Sn₂Cu₂La [C2/m] was studied in DFT (r2SCAN), where its ħω_p equals 4.58 eV, its Fermi-surface rms average of vF equals 7.88 ×10⁵ m/s, its λ × ρ0 equals 19.1 ×10⁻¹⁶ Ω m², its smallest principal plasma frequency equals 3.84 eV, its largest intraband plasma frequency equals 5.16 eV and its product of resistivity and electron mean free path along the most favourable axis equals 15.9 ×10⁻¹⁶ Ω m².